r2SCAN run on Cu_Si at the (112)[1-10] symmetric tilt grain boundary in C11b WSi2, Si substitutional site, 1.1 Å off the boundary plane, 1 solute/0.82 nm² (remark: not checked against measurements) finished: segregation energy E_seg (zero: solute substituting in bulk WSi2, negative: bound) = -0.51 eV
r2SCAN run on tungsten on Si sites in the tetragonal WSi2(110) / Ti-terminated TiN(111) coincidence interface, interface supercell with 4:9 surface cells, twist 0.2°, TiN strain components 1.2% and 0.4%, 1 antisite atom per 0.71 nm² (remark: not checked against measurements; an idealized interface, with no sites tried inside the TiN) finished: segregation energy at the most stable site, relative to a substitutional site in bulk WSi2 (negative = favorable segregation) = -2.53 eV